Simulation summary

[PET-OMat-S (machine-learned potential)] intermetallic Co4PtPdNi2 [Cmmm, no. 65], 10 GPa: GH = 123.8 GPa, VRH Young's modulus = 309.0 GPa, Poisson's ratio (Hill) = 0.248, polycrystalline longitudinal sound velocity = 5.554 km/s, aggregate shear-wave velocity VS = 3.213 km/s, θD from elastic constants = 472.7 K